Task: estimate the rev-vdW-DF2 with HSE06 band edges result for Sc on the Ge site in rutile germanium dioxide (with the pure elements as reservoirs) (remark: not checked against measurements).
Answer: defect formation enthalpy with the Fermi energy at midgap -3.08 eV and energetically most favorable charge state, Fermi level halfway between VBM and CBM -1 e

Task: estimate the rev-vdW-DF2 with HSE06 band edges result for Ge on the Se site in ordered Mg0.125Zn0.875Se [F-43m, No. 216] (an ordered alloy, on the 16e site with 4 Zn neighbours at a mean 2.47 Å, with the pure elements as reservoirs) (remark: not checked against measurements).
Answer: defect formation enthalpy with the Fermi energy at midgap 3.61 eV and energetically most favorable charge state, Fermi level halfway between VBM and CBM 0.00 e